DFT results

- a-InGaZnO<sub>4</sub> obtained at a quenching rate of 270 K ps⁻¹, O atom (bonded to 1 In, 1 Ga and 1 Zn; 3.26 Å from the defect) at interstitial H (charge -1; as H on metal; nearest metals Zn at 1.7 Å, In at 1.8 Å, Ga at 3.0 Å, Zn at 3.0 Å and Ga at 3.5 Å): HSE06 on r2SCAN geometries (remark: such values missed their lab check; a learned potential made the glass; usually not the lowest form at this charge) NQCC C_Q for ¹⁷O 5.74 MHz